DFT results

Within LDA, ordered Ta0.5Nb0.5N (P-6m2) is found to have a formation energy per atom of -1.58 eV per atom.
Within PBEsol, LaNi2B2C (I4/mmm) is found to have a formation energy per atom of -0.47 eV per atom.
Measurements on ZnO (P63mc) find a formation enthalpy of -348.28 kJ/mol (zincite, 298 K). wurtzite ZnO was studied in r²SCAN+D3(BJ) (remark: doubtful: it includes the strain energy of another functional's geometry), where its formation energy per atom equals -1.64 eV per atom.
Within PET-OMAD-S (machine-learned potential), InLaGe (P6_3/mmc) is found to have a formation energy per atom of -0.53 eV per atom.
Within PBE+D3(BJ), ZnSiN2 (R3m) is found to have a formation energy per atom of -0.57 eV per atom.
In the lab, LaS (Fm-3m) shows a formation enthalpy of -456 kJ/mol (298 K). Within PET-OMAD-S (machine-learned potential), NaCl-type LaS is found to have a formation energy per atom of -2.07 eV per atom.
WVCP (R3m) was studied in LAK, where its formation energy per atom equals -0.24 eV per atom.
Within LDA, Hf3ZrN4 (Pm-3m) (remark: doubtful: it includes the strain energy of another functional's geometry) is found to have a formation energy per atom of -2.16 eV per atom.
Within r2SCAN, SrAl2Si2 (P-3m1) is found to have a formation energy per atom of -0.36 eV per atom.
ZnNa2Ge (F-43m) was studied in PET-OMat-S (machine-learned potential), where its formation energy per atom equals -0.03 eV per atom.
Sn2GeSi (P-4m2) was studied in PBEsol, where its formation energy per atom equals 0.09 eV per atom.
Within MACE-MPA-0 (machine-learned potential), Mo3TaN4 (P-6m2) is found to have a formation energy per atom of -0.55 eV per atom.
Zn2Pb (Fm-3m) was studied in WC, where its formation energy per atom equals 0.48 eV per atom.
AlCuAgTa (P4mm) was studied in r2SCAN, where its formation energy per atom equals -0.07 eV per atom.
Experiment gives Ni2B (I4/mcm) a formation enthalpy of -63.8 kJ/mol (tetragonal, 298 K). Within LDA, Ni2B (I4/mcm) is found to have a formation energy per atom of -0.36 eV per atom.
VWC2 (P-6m2) was studied in PBE, where its formation energy per atom equals -0.16 eV per atom.